We ran LDA on Cu3Sn in P63/mmc (-1% biaxial strain in the (0001) plane) (remark: doubtful) and found that its E_strained − E_unstrained is 1.644 meV atom⁻¹.
We ran r2SCAN+rVV10 on h-boron nitride in No. 194 (biaxially strained by +1% in the (0001) plane, cell otherwise fixed) and found that its E_strained − E_unstrained is 5.882 meV atom⁻¹ and its mean biaxial stress (tension positive) is 10.79 GPa.